## tBuCOOH adsorbed on hydroxylated monoclinic HfO2(-111), with 2.3 terminal OH and 2.3 bridging OH per nm², coverage 0.76 per nm², intact
r²SCAN+rVV10 results
remark: at best metastable, as a reacted form is lower in r2SCAN+rVV10
q$_{ads}$ (Bader, net): -0.03 e
vacuum-level change caused by the adsorbate: -0.39 eV

## 4-formula-unit SrTiO$_{3}$ perovskite supercell with 1 La substituted for Sr and 1 Al for Ti, lowest-energy configuration found, (001) film under -3% biaxial strain, space group P2, pseudocubic axes with a ≤ b
PBEsol on r²SCAN+rVV10 geometries results
remark: not checked against measurements; for one orientation of the dopants
average oxygen Born charge along a: -2.93 e
average Born effective charge of O along the b axis: -3.01 e
average Born effective charge of O along the c axis: -2.85 e